With r2SCAN, we obtain for CrPd15Sn4 in #123 a mean Bader charge (Cr) of 1.03 e, a mean Bader charge (Pd) of -0.30 e and a mean Bader charge (Sn) of 0.87 e. Calculations on CeCoPa2O8 in P2/m with r²SCAN+U yield a mean Bader charge (Ce) of 2.43 e, a mean Bader charge (Co) of 1.45 e, a mean Bader charge (Pa) of 2.98 e and a mean Bader charge (O) of -1.23 e. With r2SCAN, we obtain for HfRh4ScSi2 in #38 a mean Bader charge (Sc) of 1.62 e, a mean Bader charge (Hf) of 1.75 e, a mean Bader charge (Rh) of -1.06 e and a mean Bader charge (Si) of 0.44 e. With r2SCAN, we obtain for Al9CaY2 in #166 a mean Bader charge (Ca) of 1.32 e, a mean Bader charge (Y) of 1.39 e and a mean Bader charge (Al) of -0.46 e. Calculations on FeIrAs4 in P2/m with r2SCAN yield a mean Bader charge (Fe) of 0.33 e, a mean Bader charge (Ir) of -0.25 e and a mean Bader charge (As) of -0.02 e. With r2SCAN, we obtain for TaTiV4 in #216 a mean Bader charge (Ti) of 1.21 e, a mean Bader charge (Ta) of -0.15 e and a mean Bader charge (V) of -0.27 e. With r2SCAN, we obtain for CSnZr3 in #63 a mean Bader charge (Zr) of 1.31 e, a mean Bader charge (Sn) of -1.67 e and a mean Bader charge (C) of -2.27 e. With r2SCAN, we obtain for rubidium tetrafluoroaluminate in #123 a mean Bader charge (Rb) of 0.92 e, a mean Bader charge (Al) of 2.65 e and a mean Bader charge (F) of -0.89 e. Calculations on FePt2 in #139 with r2SCAN yield a mean Bader charge (Fe) of 0.86 e and a mean Bader charge (Pt) of -0.43 e. With r²SCAN+rVV10, we obtain for Br6HU in #2 a mean Bader charge (U) of 2.25 e, a mean Bader charge (H) of 0.29 e and a mean Bader charge (Br) of -0.42 e. Calculations on KP2S7V in #5 with r2SCAN yield a mean Bader charge (K) of 0.89 e, a mean Bader charge (V) of 1.55 e, a mean Bader charge (P) of 1.60 e and a mean Bader charge (S) of -0.80 e. Calculations on Cu2Sr3 in #148 with r2SCAN yield a mean Bader charge (Sr) of 1.04 e and a mean Bader charge (Cu) of -1.57 e. With r²SCAN+rVV10, we obtain for C11H7Cl3N2O in #2 a mean Bader charge (C) of 0.30 e, a mean Bader charge (H) of 0.17 e, a mean Bader charge (O) of -1.22 e, a mean Bader charge (N) of -1.31 e and a mean Bader charge (Cl) of -0.21 e. Calculations on PbPu2Ru in #123 with r2SCAN yield a mean Bader charge (Pu) of 0.96 e, a mean Bader charge (Ru) of -1.30 e and a mean Bader charge (Pb) of -0.63 e. Calculations on BaMg6Sn4 in #187 with r2SCAN yield a mean Bader charge (Ba) of 1.20 e, a mean Bader charge (Mg) of 1.44 e and a mean Bader charge (Sn) of -2.47 e. Calculations on Ti6In2Ge in P-62m with r2SCAN yield a mean Bader charge (Ti) of 0.88 e, a mean Bader charge (In) of -1.55 e and a mean Bader charge (Ge) of -2.19 e. With r2SCAN, we obtain for B2O5Pb2 in #1 a mean Bader charge (Pb) of 1.37 e, a mean Bader charge (B) of 2.42 e and a mean Bader charge (O) of -1.52 e. With r2SCAN, we obtain for Mg3Pt2 in #12 a mean Bader charge (Mg) of 1.58 e and a mean Bader charge (Pt) of -2.38 e. Calculations on CdCs2F6Sn in #123 with r2SCAN yield a mean Bader charge (Cs) of 0.91 e, a mean Bader charge (Cd) of 1.48 e, a mean Bader charge (Sn) of 1.66 e and a mean Bader charge (F) of -0.83 e. Calculations on Al5AuV6 in #71 with r2SCAN yield a mean Bader charge (V) of 0.35 e, a mean Bader charge (Au) of -2.49 e and a mean Bader charge (Al) of 0.08 e. Calculations on AuBa2Pd2 in #12 with r2SCAN yield a mean Bader charge (Ba) of 1.26 e, a mean Bader charge (Pd) of -0.85 e and a mean Bader charge (Au) of -0.82 e. With r2SCAN, we obtain for Pd8PtCu2 in C2/m a mean Bader charge (Pd) of -0.05 e, a mean Bader charge (Pt) of -0.29 e and a mean Bader charge (Cu) of 0.34 e. Calculations on ordered Zr0.2Ti0.8Ir in #123 with r2SCAN yield a mean Bader charge (Zr) of 1.49 e, a mean Bader charge (Ti) of 1.56 e and a mean Bader charge (Ir) of -1.55 e. Calculations on Au4Ba2CaGe3 in #115 with r2SCAN yield a mean Bader charge (Ba) of 1.30 e, a mean Bader charge (Ca) of 1.36 e, a mean Bader charge (Au) of -0.89 e and a mean Bader charge (Ge) of -0.13 e.